Calculated properties

Task: estimate the PBEsol on HSE06 geometries result for Ge on Ga's site next to Zn on Ga's site in beta-Ga2O3 (C2/m) (charge +1, spin 1/2, on the Ga site with 4 O at a mean 1.84 Å and the Ga site with 4 O at a mean 1.84 Å, about C1 symmetry, nucleus: Ga with 4 O at 1.82 to 1.87 Å, 3.23 Å from the atom with the most spin) (remark: the sign means little, as η is near 1).
Answer: nuclear quadrupole coupling constant (NQCC) of gallium-69 18.6 MHz

Q: What does DD-PBE0 on HSE06 geometries give for Li_Ga–As_N in wurtzite GaN (charge -1, spin 1/2, about C3v symmetry, nucleus: Ga with 4 N at 1.90 to 1.97 Å and 1 Li at 2.64 Å, 4.64 Å from the atom with the most spin, mean of 3 alike)?
A: The nuclear quadrupole coupling constant (NQCC) of gallium-69 is -10.7 MHz and the spin density integrated over the atom's Voronoi cell is 0.005 electrons.

Q: What does PBEsol on HSE06 geometries give for Ga_Al–C_Al in alpha-Al2O3 (charge 0, spin 1/2, about C1 symmetry, nucleus: Ga with 6 O at 1.79 to 2.23 Å, part of the defect, 3.18 Å from the atom with the most spin) (remark: this charge is never the stable one; the sign means little, as η is near 1)?
A: The nuclear quadrupole coupling constant (NQCC) of gallium-69 is -28.1 MHz.

Q: What does PBEsol on HSE06 geometries give for Li on Zn's site next to interstitial F in InGaZnO4 (P2/m) (Ga and Zn ordered in rows, charge +1, spin 3/2, about C1 symmetry, nucleus: Ga with 5 O at 1.85 to 2.07 Å, 4.31 Å from the atom with the most spin)?
A: The nuclear quadrupole coupling constant (NQCC) of gallium-69 is 10.3 MHz and the spin density integrated over the atom's Voronoi cell is -0.007 electrons.